Computed values

Calculations on cubic Ni₂SiO₄ (nickel(II) orthosilicate) (space group Fd-3m, no. 227) with DFT (r2SCAN) yield a bulk modulus of 227 GPa. In experiments on it, the bulk modulus is 227 GPa (spinel, isothermal, K' fixed at 4).
With DFT (r2SCAN), we obtain for Ti3Co20B6 (space group Fm-3m) a bulk modulus of 238 GPa.
With DFT (r2SCAN), we obtain for tetragonal MnGaAl (space group P4/nmm, no. 129) a bulk modulus of 108 GPa.
With DFT (r2SCAN), we obtain for ZnPdPt2O6 (space group Cmmm) a bulk modulus of 216 GPa.
With r2SCAN+rVV10, we obtain for monoclinic Cu₂HgSnSeS₃ (space group Cm, no. 8) a bulk modulus of 72 GPa.
With DFT (r2SCAN), we obtain for monoclinic Sc(TeO₃)F (space group P2₁/m, no. 11) a bulk modulus of 80 GPa.
Calculations on orthorhombic Y₂AlH₂ (space group Cmcm, no. 63) with DFT (r2SCAN) yield a bulk modulus of 62 GPa.
With DFT (r2SCAN), we obtain for tetragonal Sc₅Ir₄Si₁₀ (space group P4/mbm, no. 127) a bulk modulus of 153 GPa.